DFT results

Within r²SCAN, YbNi₂Zn₃ (No. 191) is found to have an electron occupation of the 5d subshell per ytterbium atom of 2.5, a DOS-weighted average of E − E_F over occupied Yb 5d states of -3.31 eV, an electron occupation of the 4f subshell per ytterbium atom of 13.7, a DOS-weighted average of E − E_F over occupied Yb 4f states of -0.32 eV, an electron occupation of the 3d subshell per nickel atom of 9.0 and a DOS-weighted average of E − E_F over occupied Ni 3d states of -1.72 eV.
Hf₂Ti₃Ga₄ (No. 14) was studied in r²SCAN, where its electron occupation of the 5d subshell per hafnium atom equals 3.0, its DOS-weighted average of E − E_F over occupied Hf 5d states equals -1.83 eV, its electron occupation of the 3d subshell per titanium atom equals 2.8, its DOS-weighted average of E − E_F over occupied Ti 3d states equals -1.32 eV, its electron occupation of the 4s subshell per gallium atom equals 1.1 and its DOS-weighted average of E − E_F over occupied Ga 4s states equals -6.70 eV.
Within r²SCAN, CsMg₄Pb₂ (No. 166) is found to have an electron occupation of the 5p subshell per cesium atom of 6.0, a DOS-weighted average of E − E_F over occupied Cs 5p states of -10.16 eV, an electron occupation of the 6s subshell per lead atom of 1.8, a DOS-weighted average of E − E_F over occupied Pb 6s states of -8.80 eV, an electron occupation of the 6p subshell per lead atom of 4.1 and a DOS-weighted average of E − E_F over occupied Pb 6p states of -2.09 eV.
USc₂NbC₄ (No. 10) was studied in r²SCAN, where its electron occupation of the 6d subshell per uranium atom equals 3.0, its electron occupation of the 5f subshell per uranium atom equals 2.6, its DOS-weighted average of E − E_F over occupied U 5f states equals -1.71 eV, its electron occupation of the 3d subshell per scandium atom equals 1.7, its electron occupation of the 4d subshell per niobium atom equals 3.7 and its electron occupation of the 2p subshell per carbon atom equals 3.2.